Simulation summary

compound & system & functional & remark & adsorption energy E$_{ads}$ before reaction (negative = exothermic) [eV] & energy of reaction (infinitely separated reactants to product) [eV] & reaction energy at the most favourable site found (product relative to separated reactants) [eV] \\
\hline
OH-terminated SiO$_{2}$(101) (α-cristobalite, single silanols, 4.9 OH nm⁻²) & etch step (*NH)2(*O)SiF + HCl(g) → (*NH)2SiClF + *OH (HCl breaking the Si-O back bond; NH in place of two of the site's O neighbours), periodic slab with a lateral area of 1.63 nm² & r2SCAN+rVV10 & not checked against measurements & -0.50 & 0.38 & 0.31 \\